Simulation summary

Ba2ScNaO4 in P4/mmm, No. 123 by LDA => heat of formation -2.9 eV per atom
Cd3Zn2SSe4 in R3m, No. 160 by PBEsol => average electron effective mass 0.07 m₀
KMg4Sb3 in R-3m, No. 166 by HSE06 (remark: without LO-TO splitting) => highest phonon wavenumber at q = 0 (without LO–TO splitting) 309 cm-1
LiSrP in P-6m2, No. 187 by r2SCAN => average volume per atom 22 Å³ per atom
Pb3ZnSeTe3 in Pm, No. 6 by MACE-MPA-0 (machine-learned potential) (remark: without LO-TO splitting) => highest phonon wavenumber at q = 0 (without LO–TO splitting) 184 cm-1
MgCd2SSe2 in P3m1 by TPSS => average electron effective mass 0.21 m₀
Ba2ZnTe2F2 in P-4m2, No. 115 by LDA (VWN) => directionally averaged hole effective mass (harmonic mean) 0.611 m₀
TiMoSi in Ima2 by vdW-DF3-opt1 => average volume per atom 15 Å³ per atom
NiCu2Si in I4/mmm by BLYP => theoretical band-gap energy 0.0 eV
orthorhombic NiGe in Pnma, No. 62, (001) in-plane biaxial strain of -3% by r2SCAN => density of states within about 0.2 eV of the Fermi energy 0.349 states/eV per atom, mean in-plane stress σ_∥ (positive = tensile) -7.618 GPa
SrBi2S6 in P-31m by PBEsol+D3 => density of states within about 0.2 eV of the Fermi energy 0.336 states/eV per atom
alpha-Bi2SeO5 in Aem2, No. 39, +0.8% strain applied along the [001] axis by r2SCAN+D3(BJ) => lowest Γ-point phonon frequency excluding acoustic modes (imaginary reported as negative) 11.66 cm-1
Ta2Nb3TiC6 in P3m1, No. 156 by PBEsol (remark: without LO-TO splitting) => highest phonon wavenumber at q = 0 (without LO–TO splitting) 687 cm-1
SnSi3 in Imm2, No. 44, +1.6% strain along the [001] axis, no transverse cell relaxation by GFN1-xTB (tight binding) (remark: without LO-TO splitting) => highest phonon wavenumber at q = 0 (without LO–TO splitting) 446 cm-1
Al4PAs3 in Pmm2, No. 25, -3% strain applied along the [001] axis by SOGGA11-X => theoretical smallest direct gap 3.613 eV
In4PAs3 in P3m1 by BEEF-vdW => average volume per atom 29 Å³ per atom